Calculated properties

Crystal; Theory; Remark; Mo–O distance in the transition state, breaking bond [Å]; O-H bond length in the transition state (forming bond) [Å]; TS imaginary mode frequency with a frozen slab (absolute value) [cm-1]; net QTAIM charge on the adsorbate in the transition state [e]; Zero-point energy contribution to the forward activation barrier [eV]
MoO(OH)Br2* + H* → MoOBr2* + H2O* step on the (111) surface of Mo; rev-vdW-DF2; "an H atom lies under the surface at this top, so a lower path may exist; the barrier may be far too high, as the path may not begin at the reactant's lowest pose; DFT didn't follow the whole path"; 2.20; 2.21; 566; -2.14; 0.02